First-principles data

compound, symmetry, system, measured, method, remark, result
GaBNP, Pmc2_1, -2.4% uniaxial deformation along [100], -, HSEsol, -, computed E_g^dir 1.378 eV
W2Au3Zn, P4/mmm, -, -, r²SCAN, -, (ρλ)_c 21.83 10⁻¹⁶ Ω m²
In2SSe2, I41md, -, -, GGA-PBEsol, -, cell volume per atom 33.2 Å3/atom
W3GeSi2, P4/mmm, -, -, PET-MAD-S 1.6 (machine-learned potential), -, polycrystalline shear modulus in the Voigt-Reuss-Hill approximation 79.56 GPa; Hill-averaged Young's modulus 214.2 GPa; second-order elastic constant C11 279.9 GPa; second-order elastic constant C12 195.3 GPa; second-order elastic constant C13 214.5 GPa; second-order elastic constant C33 279.3 GPa
thortveitite-type scandium disilicate, -, "under uniaxial strain of +1% in the [001] direction, other dimensions fixed", -, GGA-PBEsol, -, static dielectric constant ε_0 10.6
RuZn2Ge, P63/mmc, -, -, DFT-LDA, doubtful: it includes the strain energy of another functional's geometry, formation enthalpy -0.07 eV/atom
Ag2GaAlS4, I-4, -, -, r²SCAN, without LO-TO splitting, highest Γ-point phonon frequency 435 cm-1
CaAlGa3O7, P1, -1% uniaxial deformation along [010], -, r²SCAN, -, cell volume per atom 13.2 Å3/atom
La3CoSb, Pm-3m, -, -, optB88-vdW, -, cell volume per atom 29.4 Å3/atom
AlIn3S2Se4, P1, -, -, DFT-LDA, -, m_h* (harmonic average over directions) 0.397 m0; enthalpy of mixing ΔH_mix from the Cc end members Al2SSe2 and In2SSe2 3.126 meV per atom
stannite Ag2ZnSiSe4, I-42m, -, -, r²SCAN, -, cell volume per atom 24.2 Å3/atom
TiNb3C4, Pm-3m, on the lattice of Nb3CrC4, -, GGA-PBEsol, -, computed bandgap 0.00 eV
barium zirconate, P6_3/mmc, -, "BaZrO3 (cubic perovskite, Pm-3m): smallest direct gap = 5.3 eV (Γ-Γ)", RS-DDH, -, computed E_g^dir 5.300 eV
NbW2MoB4, Amm2, -, -, HSE, -, formation enthalpy -0.57 eV/atom
Zr2TiS5Se, Cm, -, -, GGA-PBEsol, doubtful: it includes the strain energy of another functional's geometry, formation enthalpy -1.45 eV/atom
BSe, R-3m, at 0.5 GPa, -, HSE06+D3(BJ), -, cell volume per atom 15.2 Å3/atom
SrCaPd2Ga2, P-3m1, -, -, r²SCAN, -, cell volume per atom 22.6 Å3/atom
Ti4CN3, P-3m1, -, -, PET-OMat-S (machine-learned potential), -, softest optical mode frequency at q = 0 (negative if unstable) 119.6 cm-1
MgZnO2, P4/mmm, -1% uniaxial strain along [110], -, SCAN+rVV10, -, cell volume per atom 9.4 Å3/atom
BaMgIn2, Fm-3m, -, -, HSE, -, formation enthalpy -0.31 eV/atom
RbLi2VO4, I-42m, -, -, r²SCAN, -, calculated density 3.328 g/cm3; mean distance to the closest neighbouring atom 1.942 Å; a-axis length 5.416 Å; cell length c 7.292 Å; average Rb-site bond length (4 nearest neighbors) 2.668 Å
NbW3, Fm-3m, -, -, DFT-LDA, -, cell volume per atom 15.7 Å3/atom
MgPb3S2Se2, R-3m, -, -, BEEF-vdW, -, m_h* (harmonic average over directions) 0.218 m0
Sc5InGaN7, R3m, -, -, GGA-PBEsol, -, second-order elastic constant C13 101.9 GPa; second-order elastic constant C33 410.7 GPa; second-order elastic constant C44 104.8 GPa; Poisson's ratio (Voigt–Reuss–Hill average) 0.253; longitudinal wave velocity of the polycrystalline aggregate 8.313 km/s; transverse acoustic velocity v_T in polycrystalline form 4.782 km/s